{"formula": "oxygen vacancy near the a-La2O3/a-HfO2 interface", "case": "1.2 Å into the amorphous La2O3 from interface 1, at a site bonded to 1 Hf + 3 La", "xc": "r²SCAN", "remark": "one site in one model; includes a wider rearrangement of the stack; not converged with the cell's size; a lower structure may be missing; the same calculation in HSE06 missed its lab check", "transition level above valence band of amorphous La2O3 (+2/+1) [eV]": 2.66}
{"formula": "an O vacancy with added 2 H near the interface of amorphous La2O3 on amorphous SiO2", "case": "6.0 Å into the amorphous SiO2 from interface 1", "xc": "HISS", "remark": "one site in one model; a metastable level in HSE06; the passivant doesn't stay bonded at the defect; the defect moves or rebonds away from this site; includes a wider rearrangement of the stack; its rebonding leaves an atom further out short of a bond; an unsure charge correction; the same calculation in HSE06 missed its lab check", "transition level above valence band of amorphous La2O3 (+4/+3) [eV]": 1.61}